Calculated properties

At the r2SCAN+rVV10 level, Cd₂P₂Se₆ [#148] shows an electron density-of-states effective mass of 0.28 mₑ, a smallest principal value of the conduction-band effective mass tensor of 0.16 mₑ, an effective electron mass m_n* in the direction of largest mass of 0.90 mₑ, a CB to CB+1 separation ΔE at the CBM k-point of 0.90 eV, a hole density-of-states effective mass of 3.85 mₑ and a minimum eigenvalue of the hole effective-mass tensor of 0.62 mₑ.
According to r2SCAN, LiBeSb [#186] has an electron density-of-states effective mass of 1.41 mₑ, a smallest principal value of the conduction-band effective mass tensor of 0.26 mₑ, an effective electron mass m_n* in the direction of largest mass of 1.43 mₑ, a CB to CB+1 separation ΔE at the CBM k-point of 1.01 eV, a hole density-of-states effective mass of 0.35 mₑ and a minimum eigenvalue of the hole effective-mass tensor of 0.11 mₑ.